Simulation summary

* elementary step C2H2_ad → 2 CH_ad on Rh(111) with an O precoverage of 11.9 × 10¹⁴ atoms/cm², 1.01 nm² surface supercell: harmonic transition-state theory on rev-vdW-DF2 (remark: this method missed its lab check on clean surfaces' barriers; the layer rearranges into a higher form than its reference, and a lower one may exist) log10(kf/s⁻¹) at 200 °C -2.2, log10(kf/s⁻¹) at 300 °C 0.5, log10(kf/s⁻¹) at 400 °C 2.4, 300 °C reverse rate constant per site at unit coverages, log10(k/s⁻¹) 1.1
* the reaction C2H2* → CHC* + H* on Ru(10-15): harmonic transition-state theory on r2SCAN+rVV10//rev-vdW-DF2 (remark: the same calculation in rev-vdW-DF2 missed its lab check on barriers) log10(kf/s⁻¹) at 200 °C 12.5, log10(kf/s⁻¹) at 300 °C 12.6, log10(kf/s⁻¹) at 400 °C 12.8, 300 °C reverse rate constant per site at unit coverages, log10(k/s⁻¹) 6.8, log10 of the reactive sticking probability at 300 °C 0.0
* reaction Mo((CH3)3CN)2(N(CH3)2)2* → Mo(CH3C(CH2)(CH3)N)((CH3)3CN)(N(CH3)2)2* + H* on Mo(110) precovered with 3.4 N(CH3)2 per nm², 1.75 nm² surface supercell: harmonic transition-state theory on r2SCAN+rVV10//rev-vdW-DF2 (remark: the same calculation in rev-vdW-DF2 missed its lab check on clean surfaces' barriers; the layer rearranges into a higher form than its reference, and a lower one may exist; may be too fast, as any rise to the separated fragments isn't counted) log10(kf/s⁻¹) at 200 °C 3.1, log10(kf/s⁻¹) at 300 °C 3.4, log10(kf/s⁻¹) at 400 °C 3.6, log10(sr) at 300 °C, with sr the reactive sticking coefficient without blocking by the layer -10.2
* the reaction SiH3CH3* → SiH2CH3* + H* on Si-terminated tetragonal MoSi2(112): harmonic transition-state theory on rev-vdW-DF2 (remark: this method missed its lab check on barriers) log10(kf/s⁻¹) at 200 °C 8.4, log10(kf/s⁻¹) at 300 °C 8.9, log10(kf/s⁻¹) at 400 °C 9.3, 300 °C reverse rate constant per site at unit coverages, log10(k/s⁻¹) 0.6, log10 of the reactive sticking probability at 300 °C -3.2
* H transfer from adsorbed Hacac to the Ir(211) surface to form adsorbed acetylacetonate, Hacac: acetylacetone (enol), acac: acetylacetonate: harmonic transition-state theory on rev-vdW-DF2 (remark: this method missed its lab check on barriers) log10(kf/s⁻¹) at 200 °C 7.5, log10(kf/s⁻¹) at 300 °C 8.5, log10(kf/s⁻¹) at 400 °C 9.2, 300 °C reverse rate constant per site at unit coverages, log10(k/s⁻¹) 1.8, log10 of the reactive sticking probability at 300 °C 0.0